DFT (PBEsol) run on SnGeSi2O8 in P-4, no. 81, H dopant on an O site (next to 1 Si), 1 in 16 finished: energy of substitution = 4.2 eV
r2SCAN meta-GGA run on AlIn3N3P in P3m1, no. 156, Sn dopant on an In site (next to 4 N), 1 in 12 finished: energy of substitution = 1.1 eV
MACE-MPA-0+D3(BJ) (machine-learned potential) run on Al6N5P in P31m, no. 157, Ge dopant on a P site, 1 in 6 finished: energy of substitution = 3.8 eV
r2SCAN+D3(BJ) run on HfY2O5 in C2/c, no. 15, In dopant on a Hf site, 1 in 4 finished: energy of substitution = 8.3 eV
AM05 run on Zr2Nb3Fe in R-3m, Ru substituting for Fe, 1 in 4 (remark: doubtful: it includes the strain energy of another functional's geometry) finished: energy of substitution = -0.8 eV
r2SCAN meta-GGA run on Ni9Ti2Sb in P4/mmm, no. 123, Pb dopant on a Sb site, 1 in 4 finished: energy of substitution = 1.0 eV
PET-MAD-S 1.6 (machine-learned potential) run on NiBa2Si3 in P-62m, no. 189, Ge dopant on a Si site (site 1 of 2), 1 in 18 finished: energy of substitution = -0.1 eV
DFT (PBEsol) run on Ag6Al in C2/m, Pt substituting for Ag (next to 11 Ag and 1 Al), 1 in 24 finished: energy of substitution = -0.3 eV
r2SCAN+D3(BJ)-ATM run on Ca2Pt6Si3 in P31m, In substituting for Si, 1 in 9 finished: energy of substitution = 1.4 eV
HSE06 hybrid DFT run on Sn2AuCo in P-3m1, no. 164, Ru dopant on a Co site, 1 in 9 finished: energy of substitution = -0.5 eV
r2SCAN meta-GGA run on AlIn4AsSb4 in Imm2, no. 44, Ge dopant on a Sb site (site 2 of 4), 1 in 12 finished: energy of substitution = 1.0 eV
PET-OMat-S (machine-learned potential) run on MgAg2In in Fm-3m, Cd substituting for Ag, 1 in 16 finished: energy of substitution = 0.6 eV
r2SCAN meta-GGA run on GaIn6As7 in Cm, no. 8, Se dopant on an As site (site 3 of 7), 1 in 21 (remark: doubtful) finished: energy of substitution = -0.2 eV
AM05 run on AgScBaS2Se in Cmcm, no. 63, Co dopant on an Ag site, 1 in 6 (remark: doubtful: it includes the strain energy of another functional's geometry) finished: energy of substitution = 0.5 eV
MACE-MPA-0 (machine-learned potential) run on Cu3AsSe4 in P-43m, Sb substituting for Se, 1 in 16 finished: energy of substitution = 0.5 eV
PET-MAD-S 1.6 (machine-learned potential) run on TiN, Y dopant on a Ti site, 1 in 16 finished: energy of substitution = 1.2 eV
r2SCAN+SOC run on Pt3Rb2Se4 in Fmmm, no. 69, K dopant on a Rb site, 1 in 8 finished: energy of substitution = 0.1 eV
DFT-LDA run on ZnRh3La2 in R-3m, no. 166, In dopant on a Zn site, 1 in 4 (remark: doubtful: it includes the strain energy of another functional's geometry) finished: energy of substitution = 0.1 eV
DFT (PBEsol) run on AuNb3 in Pm-3n, no. 223, Mo dopant on an Au site, 1 in 8 finished: energy of substitution = 0.1 eV
DFT-LDA run on 3R graphite (C), Li on a lattice site, 1 in 64 (remark: doubtful: it includes the strain energy of another functional's geometry) finished: energy of substitution = 7.0 eV
BEEF-vdW run on CuAu-type InCuS2, Co dopant on an In site, 1 in 8 (remark: doubtful: it includes the strain energy of another functional's geometry) finished: energy of substitution = 1.0 eV
DFT (PBEsol) run on ordered In0.75Al0.25As in I-42m, no. 121, Te dopant on an As site, 1 in 16 finished: energy of substitution = 0.6 eV
DFT (PBEsol) run on Ni4Ti3 in R-3, no. 148, Na dopant on a Ni site (14-fold site), 1 in 16 finished: energy of substitution = 2.8 eV
r2SCAN meta-GGA run on Pd4CaGe2 in P4_2/mnm, no. 136, Ag dopant on a Pd site, 1 in 16 finished: energy of substitution = 1.0 eV